Simulation summary

## amorphous In-Ga-Zn oxide (In:Ga:Zn = 3:2:1), Ga atom (bonded to 5 O at 1.83 to 2.08 Å), defect-free, quenched sample 5
HSE06 on r2SCAN geometries results
remark: such values missed their lab check; a learned potential made the glass
quadrupole coupling C_Q of ⁷¹Ga: -29.8 MHz

## amorphous In-Ga oxide (In:Ga = 1:5), Ga atom (bonded to 4 O; to 5 O without the defect; 3.87 Å from the defect) at an O vacancy (charge +2; the missing O was bonded to 3 Ga; nearest metals Ga at 2.1 Å, Ga at 2.5 Å, Ga at 2.8 Å, Ga at 3.1 Å and Ga at 3.2 Å)
HSE06 on r2SCAN geometries results
remark: such values missed their lab check; a learned potential made the glass
quadrupole coupling C_Q of ⁷¹Ga: 25.2 MHz

## a-InGaO (In:Ga = 1:2), Ga atom (bonded to 4 O; 2.68 Å from the defect) at an O vacancy holding one H (charge -1; as H on metal; the missing O was bonded to 2 In and 1 Ga; nearest metals In at 1.6 Å, Ga at 1.8 Å, In at 2.5 Å, Ga at 3.1 Å and Ga at 3.3 Å)
LAK on r2SCAN geometries results
remark: such values missed their lab check; a learned potential made the glass; metals trap two of the electrons, and in HSE06 such forms are almost never as stable as charge +1
quadrupole coupling C_Q of ⁷¹Ga: -14.5 MHz

## Ga2O3 (amorphous), Ga atom (bonded to 5 O; to 4 O without the defect; 3.41 Å from the defect) at an O vacancy (charge +2; the missing O was bonded to 3 Ga; nearest metals Ga at 1.8 Å, Ga at 2.1 Å, Ga at 2.4 Å, Ga at 2.8 Å and Ga at 3.3 Å)
HSE06 on r2SCAN geometries results
remark: such values missed their lab check; a learned potential made the glass; the structure isn't a minimum in HSE06; includes a lasting rearrangement of the glass
quadrupole coupling C_Q of ⁷¹Ga: -18.9 MHz

## a-GaZnO (Ga:Zn = 5:1), Ga atom (bonded to 4 O and 1 H; to 4 O without the defect; 1.78 Å from the defect) at an O vacancy holding two H (charge 0; as two H on metals; the missing O was bonded to 3 Ga; nearest metals Ga at 1.7 Å, Ga at 1.9 Å, Ga at 2.0 Å, Ga at 3.2 Å and Zn at 3.2 Å)
r2SCAN meta-GGA results
remark: such values missed their lab check; a learned potential made the glass; includes a lasting rearrangement of the glass
quadrupole coupling C_Q of ⁷¹Ga: 18.5 MHz
field-gradient asymmetry η: 0.56

## a-GaZnO (Ga:Zn = 2:1), Ga atom (bonded to 4 O; 2.35 Å from the defect) at an O vacancy holding two H (charge +2; as one H on metal and a hydroxyl; the missing O was bonded to 2 Ga and 1 Zn; nearest metals Ga at 1.7 Å, Zn at 2.0 Å, Ga at 2.5 Å, Zn at 2.9 Å and Ga at 3.1 Å)
HSE06 on r2SCAN geometries results
remark: such values missed their lab check; a learned potential made the glass; includes a lasting rearrangement of the glass
quadrupole coupling C_Q of ⁷¹Ga: 15.4 MHz

## amorphous In-Ga-Zn oxide (In:Ga:Zn = 1:4:1), Ga atom (bonded to 5 O at 1.87 to 2.04 Å), defect-free, quenched sample 5
HSE06 on r2SCAN geometries results
remark: such values missed their lab check; a learned potential made the glass
quadrupole coupling C_Q of ⁷¹Ga: 4.9 MHz